First-principles data

With rev-vdW-DF2, we obtain for surface-bound CH<sub>2</sub>CNH on aluminum-terminated NiAl(100) (remark: this method missed its lab check) an adsorption energy ΔE<sub>ads</sub> (exothermic negative) of -3.41 eV and a formation energy relative to CH<sub>4</sub>(g), NH<sub>3</sub>(g) and H<sub>2</sub>(g) of 0.89 eV.

With ωB97X-D3(BJ), we obtain for the transition state of the gas-phase ligand exchange HfI4 + TiCl4 → HfClI3 + TiCl3I (singlet path, step 1 of 2) an unsigned imaginary frequency ν<sub>i</sub> of 26 cm-1 and a net Hirshfeld charge on the first reactant moiety of -0.02 e.

With HSE06 ΔSCF on r2SCAN geometries, we obtain for an O atom (neighbours Ga at 1.94 Å (which has 4 O), Ga at 1.95 Å (4 O), Ga at 2.17 Å (5 O), In at 2.25 Å (5 O)) in non-crystalline In-Ga oxide of metal composition In:Ga = 1:1 (defect-free, quenched sample 8) (remark: not checked against measurements; a learned potential made the glass) an O 1s core-level binding energy shift relative to the O average in the defect-free film of 0.83 eV.

With r2SCAN with HSE06 band edges, we obtain for a substitutional Mn impurity at the Zr site (Mn<sub>Zr</sub>) in ordered Hf<sub>0.5</sub>Zr<sub>0.5</sub>O<sub>2</sub> [Cmmm, orthorhombic] (remark: a further charge may be stable; this method missed its lab check) a lowest charge state that is stable of -2 e.

With r2SCAN+rVV10, we obtain for the reaction O-H* + Sn(tBu)(NMe2)3 → O-Sn(tBu)(NMe2)2* + HNMe2 (first ligand exchange) on hydroxylated bixbyite In2O3(111), with 3.4 bridging OH per nm² (1.78 nm² cell) a Sn-O bond length of the newly formed bond in the product of 2.02 angstrom.

Calculations on the recoil ejection of S from the surface of S/Cu(110) at a coverage of 16.7 atoms/nm² (kick along the outward normal to the S atom, which has 4 S-Cu bonds to the surface and is outermost, 0.72 nm² cell at 0 K) with r2SCAN molecular dynamics (remark: this method missed its lab check on differences between elements' cohesive energies; from the kinematics of one elastic head-on hit from behind, so not a sputtering threshold) yield a minimum He projectile energy E<sub>min</sub> for the threshold recoil of 14.1 eV, a minimum Ne projectile energy E<sub>min</sub> for the threshold recoil of 5.89 eV, a minimum Ar projectile energy E<sub>min</sub> for the threshold recoil of 5.65 eV, a minimum Kr projectile energy E<sub>min</sub> for the threshold recoil of 6.98 eV, a minimum Xe projectile energy E<sub>min</sub> for the threshold recoil of 8.85 eV and a threshold electron energy for knock-on ejection of 76.0 keV.

With r2SCAN+rVV10, we obtain for a bilayer of BiTeI (I-Bi-Te from the bottom) on BiTeI (Te-Bi-I from the bottom) sliding from AbC AcB to AbC BaC stacking (sites lettered from the bottom, anions in capitals) (remark: not checked against measurements) a lattice constant (fixed at the monolayer value) of 4.352 angstrom, a magnitude of the electrostatic potential step across a lone BiTeI layer on this lattice of 0.380 V, a change in the electrostatic potential jump, upper minus lower vacuum of -4.9 mV, a switchable 2D sheet polarization (half the size of the change in dipole per area normal to the plane) of 0.021 pC/m, a binding energy per area between adjacent layers of 12.56 meV/Å² and a barrier height along the sliding path of 16.54 meV per unit cell.

With PBEsol ΔSCF on HSE06 geometries, we obtain for an O atom (bonded to 3 Zr at 2.06 to 2.15 Å; 2.4 Å from the defect's centre; 1.2 Å into the amorphous ZrO2 from the interface) at an O vacancy (charge 0; 0.9 Å into the amorphous Al2O3 from the interface) in a stack of amorphous ZrO<sub>2</sub> film on amorphous Al<sub>2</sub>O<sub>3</sub> (remark: atoms' shifts narrowly missed their lab check; one small model of the interface; includes a wider rearrangement of the stack) a change in the same atom's O 1s binding energy on introducing the defect of 0.52 eV, an initial-state O 1s binding energy shift relative to the same atom in the defect-free structure of 0.45 eV and a final-state component of the O 1s CLS vs. the same atom in the defect-free cell of 0.07 eV.

Calculations on a substitutional Se impurity at the O site (Se<sub>O</sub>) in monoclinic ZrO<sub>2</sub> [P2<sub>1</sub>/c, monoclinic] (charge -1, spin 1/2, on the O site with 3 Zr at a mean 2.09 Å, about C1 symmetry, nucleus: Zr with 7 O at 2.06 to 2.29 Å, 3.13 Å from the atom with the most spin) with DD-PBE0 on HSE06 geometries (remark: hardly checked against measurements for such a metal; the orbital term is left out, and may be large; the isotropic part lacks core polarization) yield a ⁹¹Zr anisotropic hyperfine coupling constant b (A∥ = a + 2b) of -6.57 MHz.

With DD-r2SCAN, we obtain for a P–P defect pair (P<sub>Si</sub>–P<sub>Si</sub>) in beta-Si<sub>3</sub>N<sub>4</sub> [P6<sub>3</sub>/m, hexagonal] (net spin 0 μB at charge 0 and 1 μB at charge -1) (remark: it has rearranged away from the named sites; one charge is never the lowest (negative U); such values missed their lab check) a relaxation energy in charge state 0, from the equilibrium geometry of charge state -1 of 2.23 eV, a Huang–Rhys S of the final charge state 0 after a vertical transition at the geometry of charge state -1 of 30, an effective phonon energy ħΩ in charge state 0, along the 0/-1 configuration coordinate of 70 meV, an effective phonon energy ħΩ in charge state -1, along the 0/-1 configuration coordinate of 37 meV and a FWHM at 0 K of the luminescence from hole capture by a centre of charge -1 of 0.67 eV.

With RPBE on r2SCAN geometries, we obtain for Na migration by the vacancy mechanism in NbB2 [P6/mmm] (on Nb's site, paired with a vacancy of Nb) (remark: the same calculation in r2SCAN missed its lab check) an activation energy for diffusion with a frozen-in vacancy concentration of 6.14 eV.

Calculations on the reaction IrCp(CO)2* → IrCp(CO)* + CO* on Ir(111) precovered with 3.7 NH per nm² (1.61 nm² cell) with rev-vdW-DF2 (remark: the layer has a lower arrangement that the search missed; the search may have missed a lower arrangement of the layer) yield a transition-state Ir–C bond length for the bond being broken of 3.42 angstrom, a rigid-slab imaginary frequency at the first-order saddle point, given as a positive number of 162 cm-1, a net adsorbate charge at the transition state from Bader analysis of -0.48 e and an E<sub>ZPE</sub>(TS) − E<sub>ZPE</sub>(IS) of -0.02 eV.